Computed values

[r²SCAN+rVV10] F-for-OH exchanged GaN(10-10) at 2.0 per nm², with one OH on each top Ga and one H on each top N before the exchange, surface unit cell of 0.99 nm² (remark: from a provisional projection): mean ICOHP of the intact Ga–N back bonds before modification, for surface Ga bonded to 1 F of the added atoms = -5.52 eV, post-modification mean ICOHP of surviving back bonds to N at surface Ga bonded to 1 added F = -5.64 eV